Computed values

MnCo2Al3 (No. 65) / GGA-PBEsol (remark: not the ground state) / formation energy: -0.44 eV per atom
P4SeS (No. 2) / r2SCAN+D3(BJ) / formation energy: -0.03 eV per atom